Calculated properties

Formula	System	Method	Remark	Result
Si(NH₂)₃-NHSi(NH₂)₃ + H₃O⁺ acid hydrolysis reaction in water (Si–N cleavage, silicon nitride cluster model)	microsolvated by 3 extra waters, 1 mol/L etchant, associative route	LC-ωPBE-D3(BJ)/SMD//B3LYP-D4	this method missed its lab check	Gibbs energy of the reactant complex relative to the separated reactants (25 °C) -47.3 kJ/mol; Gibbs energy of the first transition state relative to the separated reactants (Si-O forms, 25 °C) -13.9 kJ/mol; Gibbs energy of the first intermediate relative to the separated reactants (adduct, 25 °C) -37.8 kJ/mol; Gibbs energy of the second intermediate relative to the separated reactants (adduct, 25 °C) -60.9 kJ/mol; Gibbs energy of the third transition state relative to the separated reactants (H transfer, 25 °C) -56.8 kJ/mol; Gibbs energy of the third intermediate relative to the separated reactants (adduct, 25 °C) -93.7 kJ/mol
the aqueous cleavage of the Si-N bond of Si(NH2)2(OH)-NHSiH3 (a cluster model of silicon nitride) by OH⁻ with N(CH3)4⁺	3 further explicit waters, etchant at 1 mol/L, its parts already together, associative path	PBE0-D3(BJ)/SMD//B3LYP-D4	this method missed its lab check	Gibbs energy of the reactant complex relative to the separated reactants (25 °C) -11.5 kJ/mol; Gibbs energy of the first transition state relative to the separated reactants (Si-O forms, 25 °C) 55.6 kJ/mol; Gibbs energy of the first intermediate relative to the separated reactants (adduct, 25 °C) 23.3 kJ/mol; Gibbs energy of the second transition state relative to the separated reactants (H transfer, 25 °C) 50.8 kJ/mol; Gibbs energy of the second intermediate relative to the separated reactants (adduct, 25 °C) 46.5 kJ/mol; Gibbs energy of the third transition state relative to the separated reactants (Si-N breaks, 25 °C) 50.2 kJ/mol
Sn(OH)₃–OSn(OH)₃ + H₃O⁺(aq) (Sn–O acid hydrolysis, SnO₂ cluster model)	reactants plus 2 explicit H2O, etchant conc. 1 M, hydrolysis route	ωB97M-V/C-PCM//B3LYP-D4	this method missed its lab check; includes the metal's uptake of water; the metal may hold too few waters; forms with a further bridge, which can be much lower, were left out	Gibbs energy of the reactant complex relative to the separated reactants (25 °C) -91.3 kJ/mol; Gibbs energy of the transition state relative to the separated reactants (Sn-O breaks, 25 °C) -28.3 kJ/mol; Gibbs energy of the product complex relative to the separated reactants (25 °C) -28.9 kJ/mol
the aqueous cleavage of the Zr-O bond of Zr(OH)3-OSi(OH)3 (a cluster model of a silicate of Zr) by water	3 further explicit waters, in pure water, hydrolysis	PBE0-D3(BJ)/SMD//B3LYP-D4	this method missed its lab check; includes the metal's uptake of water; the metal may hold too few waters; forms with a further bridge, which can be much lower, were left out	Gibbs energy of the reactant complex relative to the separated reactants (25 °C) -25.9 kJ/mol; Gibbs energy of the transition state relative to the separated reactants (Zr-O breaks, 25 °C) 17.8 kJ/mol; Gibbs energy of the product complex relative to the separated reactants (25 °C) -4.5 kJ/mol
reaction of the OH⁻ anion with Si(OH)₂F–OSiH₃ (model compound for SiO₂) that cleaves the Si–O linkage in water	no further explicit waters, etchant at 1 mol/L, associative path	DLPNO-CCSD(T)/CBS//B3LYP-D4 plus ωB97M-V/SMD solvation	this method missed its lab check; with so few waters the separated reactants lie too high, so the etchant seems too reactive	Gibbs energy of the reactant complex relative to the separated reactants (25 °C) -66.4 kJ/mol; Gibbs energy of the first transition state relative to the separated reactants (Si-O forms and H transfer, 25 °C) -8.9 kJ/mol; Gibbs energy of the intermediate relative to the separated reactants (adduct, 25 °C) -78.2 kJ/mol; Gibbs energy of the second transition state relative to the separated reactants (Si-O breaks, 25 °C) -34.6 kJ/mol; Gibbs energy of the product complex relative to the separated reactants (25 °C) -57.5 kJ/mol
aqueous Ge–Si hydrolysis (cluster: GeH₂(SiH₃)-SiH₃, model for: SiGe, reagent: H2O, assisting species: NH₃)	microsolvated by 3 additional H2O, c(etchant) = 1 mol/L, direct path without an adduct	ωB97M-V/C-PCM//B3LYP-D4	this method missed its lab check	Gibbs energy of the reactant complex relative to the separated reactants (25 °C) 36.7 kJ/mol; Gibbs energy of the intermediate relative to the separated reactants (with the bond broken and a new group on the center, 25 °C) 145.9 kJ/mol; Gibbs energy of the second transition state relative to the separated reactants (H transfer, 25 °C) 155.6 kJ/mol; Gibbs energy of the product complex relative to the separated reactants (25 °C) 41.0 kJ/mol
aqueous cleavage of the Si-Si bond of SiH3-SiH3 (a cluster model of silicon) by water (helped by ethylenediamine)	microsolvated by 3 extra waters, 1 mol/L etchant, associative route	PBE0-D3(BJ)/SMD//B3LYP-D4	this method missed its lab check	Gibbs energy of the reactant complex relative to the separated reactants (25 °C) 31.8 kJ/mol; Gibbs energy of the first transition state relative to the separated reactants (Si-O forms and H transfer, 25 °C) 66.5 kJ/mol; Gibbs energy of the first intermediate relative to the separated reactants (adduct, 25 °C) 61.5 kJ/mol; Gibbs energy of the second transition state relative to the separated reactants (Si-Si breaks, 25 °C) 66.3 kJ/mol; Gibbs energy of the second intermediate relative to the separated reactants (with the bond broken and a new group on the center, 25 °C) 51.6 kJ/mol; Gibbs energy of the third intermediate relative to the separated reactants (with the bond broken and a new group on the center, 25 °C) 50.5 kJ/mol
the aqueous cleavage of the Si-Ge bond of Si(OH)3-GeH3 (a cluster model of SiGe) by HF	3 further explicit waters, etchant at 1 mol/L, associative path	ωB97M-V/C-PCM//B3LYP-D4	this method missed its lab check	Gibbs energy of the reactant complex relative to the separated reactants (25 °C) 20.2 kJ/mol; Gibbs energy of the first transition state relative to the separated reactants (Si-F forms and 2 H transfers, 25 °C) 63.1 kJ/mol; Gibbs energy of the first intermediate relative to the separated reactants (adduct, 25 °C) 39.1 kJ/mol; Gibbs energy of the second transition state relative to the separated reactants (Si-Ge breaks, 25 °C) 59.5 kJ/mol; Gibbs energy of the second intermediate relative to the separated reactants (with the bond broken and a new group on the center, 25 °C) 36.0 kJ/mol; Gibbs energy of the product complex relative to the separated reactants (25 °C) -92.9 kJ/mol
the aqueous cleavage of the Si-O bond of Si(OSiH3)2Cl-OSiH3 (a cluster model of SiO2) by water	3 further explicit waters, in pure water, associative path	ωB97M-V/SMD//B3LYP-D4	this method missed its lab check	Gibbs energy of the reactant complex relative to the separated reactants (25 °C) 27.7 kJ/mol; Gibbs energy of the first transition state relative to the separated reactants (Si-O forms, 25 °C) 47.2 kJ/mol; Gibbs energy of the first intermediate relative to the separated reactants (adduct, 25 °C) 38.9 kJ/mol; Gibbs energy of the second transition state relative to the separated reactants (H transfer, 25 °C) 67.0 kJ/mol; Gibbs energy of the second intermediate relative to the separated reactants (adduct, 25 °C) 57.6 kJ/mol; Gibbs energy of the third intermediate relative to the separated reactants (adduct, 25 °C) 52.3 kJ/mol
reaction of the OH⁻ anion with Si(OH)F₂–OSi(OH)₃ (model compound for SiO₂) that cleaves the Si–O linkage in water	microsolvated by 3 extra waters, 1 mol/L etchant, associative route	ωB97M-V/SMD//B3LYP-D4	this method missed its lab check	Gibbs energy of the reactant complex relative to the separated reactants (25 °C) -50.8 kJ/mol; Gibbs energy of the first transition state relative to the separated reactants (Si-O forms and H transfer, 25 °C) -13.8 kJ/mol; Gibbs energy of the intermediate relative to the separated reactants (adduct, 25 °C) -70.6 kJ/mol; Gibbs energy of the second transition state relative to the separated reactants (Si-O breaks, 25 °C) -10.7 kJ/mol; Gibbs energy of the product complex relative to the separated reactants (25 °C) -60.3 kJ/mol
the aqueous oxidation of the Ge-Si bond of Ge(SiH3)(OH)2-SiH3 (a cluster model of SiGe) by H2O2	1 further explicit water, etchant at 1 mol/L, multistep oxidation	DLPNO-CCSD(T)/CBS//B3LYP-D4 plus ωB97M-V/SMD solvation	this method missed its lab check	Gibbs energy of the reactant complex relative to the separated reactants (25 °C) 21.2 kJ/mol; Gibbs energy of the first transition state relative to the separated reactants (Si-O forms and 2 H transfers, 25 °C) 101.2 kJ/mol; Gibbs energy of the first intermediate relative to the separated reactants (with the bond whole, 25 °C) 98.3 kJ/mol; Gibbs energy of the second transition state relative to the separated reactants (Ge-Si breaks, 25 °C) 106.4 kJ/mol; Gibbs energy of the second intermediate relative to the separated reactants (with the bond broken and nothing in its place, 25 °C) 36.8 kJ/mol; Gibbs energy of the third transition state relative to the separated reactants (Ge-O forms, O-O breaks and 2 H transfers, 25 °C) 70.6 kJ/mol
the aqueous cleavage of the Si-O bond of Si(OH)3-OPO(OH)2 (a cluster model of phosphosilicate glass) by F⁻	3 further explicit waters, etchant at 1 mol/L, associative path	LC-ωPBE-D3(BJ)/SMD//B3LYP-D4	this method missed its lab check	Gibbs energy of the reactant complex relative to the separated reactants (25 °C) -26.4 kJ/mol; Gibbs energy of the first transition state relative to the separated reactants (Si-F forms and H transfer, 25 °C) 3.5 kJ/mol; Gibbs energy of the intermediate relative to the separated reactants (adduct, 25 °C) -31.8 kJ/mol; Gibbs energy of the second transition state relative to the separated reactants (Si-O breaks, 25 °C) -21.5 kJ/mol; Gibbs energy of the product complex relative to the separated reactants (25 °C) -36.9 kJ/mol
the aqueous cleavage of the Si-O bond of Si(OH)2-O in the ring Si(OH)2O(SiH2O)2 (a cluster model of strained SiO2) by acid hydrolysis with H3O⁺	3 further explicit waters, etchant at 1 mol/L, associative path	PBE0-D3(BJ)/SMD//B3LYP-D4	this method missed its lab check; probably too high, as the hydronium must stay beside the bond	Gibbs energy of the reactant complex relative to the separated reactants (25 °C) 26.7 kJ/mol; Gibbs energy of the first intermediate relative to the separated reactants (adduct, 25 °C) 70.9 kJ/mol; Gibbs energy of the second intermediate relative to the separated reactants (adduct, 25 °C) 94.9 kJ/mol; Gibbs energy of the product complex relative to the separated reactants (25 °C) 30.3 kJ/mol
Al(OH)F(H₂O)–OAl(OH)₂(H₂O) + H₃O⁺(aq) (Al–O acid hydrolysis, Al₂O₃ cluster model)	reactants plus 3 explicit H2O, etchant conc. 1 M, hydrolysis route	LC-ωPBE-D3(BJ)/SMD//B3LYP-D4	this method missed its lab check; includes the metal's uptake of water; the metal may hold too few waters; forms with a further bridge, which can be much lower, were left out	Gibbs energy of the reactant complex relative to the separated reactants (25 °C) -54.9 kJ/mol; Gibbs energy of the transition state relative to the separated reactants (Al-O breaks, 25 °C) 6.1 kJ/mol; Gibbs energy of the product complex relative to the separated reactants (25 °C) -8.4 kJ/mol
the aqueous oxidation of the Ge-Si bond of GeH2(SiH3)-SiH3 (a cluster model of SiGe) by H2O2	3 further explicit waters, etchant at 1 mol/L, multistep oxidation	LC-ωPBE-D3(BJ)/SMD//B3LYP-D4	this method missed its lab check	Gibbs energy of the reactant complex relative to the separated reactants (25 °C) 28.8 kJ/mol; Gibbs energy of the intermediate relative to the separated reactants (with the bond whole, 25 °C) 105.9 kJ/mol; Gibbs energy of the second transition state relative to the separated reactants (Ge-O forms, Ge-Si breaks, O-O breaks and 2 H transfers, 25 °C) 148.8 kJ/mol; Gibbs energy of the product complex relative to the separated reactants (25 °C) -391.0 kJ/mol
reaction of the H₂F₃⁻ anion with Si(OSiH₃)(OH)₂–OSiH₃ (model compound for SiO₂) that cleaves the Si–O linkage in water	microsolvated by 3 extra waters, 1 mol/L etchant, associative route	LC-ωPBE-D3(BJ)/SMD//B3LYP-D4	this method missed its lab check	Gibbs energy of the reactant complex relative to the separated reactants (25 °C) 15.9 kJ/mol; Gibbs energy of the first transition state relative to the separated reactants (Si-F forms, 25 °C) 61.2 kJ/mol; Gibbs energy of the intermediate relative to the separated reactants (adduct, 25 °C) 35.8 kJ/mol; Gibbs energy of the second transition state relative to the separated reactants (Si-O breaks and 2 H transfers, 25 °C) 44.4 kJ/mol; Gibbs energy of the product complex relative to the separated reactants (25 °C) 18.5 kJ/mol